Calculated properties

SevenNet-l3i5+D3(BJ) (machine-learned potential) gives ordered Ba<sub>0.5</sub>Sr<sub>0.5</sub>CaLa<sub>2</sub>O<sub>5</sub> (I422) an atomic volume of 16.3 Å³/atom.

PBEsol+DMFT gives Ru<sub>2</sub>RhAl<sub>3</sub> (Cmmm) a largest local d moment surviving at long times in the paramagnet of 0.116 μ_B, a largest unscreened (instantaneous) d-shell local moment of 1.377 μ_B and a quasiparticle mass enhancement of 1.166.

DFT (r2SCAN) gives Y<sub>2</sub>ZnIn (P4/mmm) (+1.2% uniaxial strain parallel to [001]) (remark: without LO-TO splitting) an ω<sub>max</sub>(Γ) of 152 cm-1.

WC predicts that Nb<sub>3</sub>WMo<sub>4</sub> (P4/mmm) has a density of states within about 0.2 eV of the Fermi energy of 0.547 states/eV per atom.

r2SCAN+D3(BJ) gives YLu<sub>2</sub>F<sub>3</sub>Br<sub>6</sub> (C2/m) (+0.5% uniaxial strain parallel to [001]) a total energy per atom referenced to zero strain of 0.080 meV/atom and an applied uniaxial stress (σ > 0 for tension) of 0.186 GPa.

hybrid DFT (HSE06) gives Mg<sub>2</sub>Y<sub>3</sub>Hf (P4/mmm) a density of states within about 0.2 eV of the Fermi energy of 0.587 states/eV per atom.

SCAN+rVV10 gives YScIn<sub>2</sub>N<sub>4</sub> (R-3m) a formation energy from the elements of -1.05 eV/atom.

hybrid DFT (HSE06) gives ordered Mg<sub>0.6</sub>Zn<sub>0.4</sub>O (C2/m) a theoretical bandgap energy of 4.42 eV.

PET-MAD-S 1.6 (machine-learned potential) gives VSn (Cmmm) an atomic volume of 19.8 Å³/atom.

DFT (PBEsol) gives ordered Mg<sub>0.5</sub>Cd<sub>0.5</sub>S<sub>0.5</sub>Te<sub>0.5</sub> (Pmm2) (under biaxial strain of -3% in the (001) plane) a theoretical smallest direct gap of 0.951 eV.

LAK gives Pd<sub>3</sub>CuSn<sub>2</sub> (P4/mmm) an atomic volume of 17.7 Å³/atom.

HISS predicts that AuZn<sub>4</sub> (I4/mmm) has a theoretical bandgap energy of 0.00 eV.